Task: estimate the DFT (r2SCAN) result for La3Pt4In7 (C2/m).
Answer: mean Bader charge (La) 1.56 e, mean Bader charge (Pt) -1.50 e and mean Bader charge (In) 0.19 e

Task: estimate the r2SCAN+rVV10 result for Rb2Mg3GeP4 (C222).
Answer: mean Bader charge (Rb) 0.80 e, mean Bader charge (Mg) 1.61 e, mean Bader charge (Ge) 0.57 e and mean Bader charge (P) -1.75 e

Q: What does DFT (r2SCAN) give for Ce3Ru2In3 (C2/m)?
A: The mean Bader charge (Ce) is 1.16 e, the mean Bader charge (Ru) is -1.01 e and the mean Bader charge (In) is -0.49 e.

Q: What does r2SCAN+rVV10 give for Sr2P (Cmce)?
A: The mean Bader charge (Sr) is 1.07 e and the mean Bader charge (P) is -2.15 e.